First-principles data

NaErS2 (R-3m), Ho on Na's site by r2SCAN with HSE06 band edges (remark: further charges may be stable; 4f levels left out) → double donor level (2+/+) above E_v 3.05 eV, double donor level (2+/+) below E_c 0.20 eV, donor level (+/0) above E_v 3.20 eV, donor level (+/0) below E_c 0.05 eV
CaMoSiO5(100) surface (C2/c), top layer O, then O and CaMoSiO by r2SCAN+U → calculated surface electronic gap 0.92 eV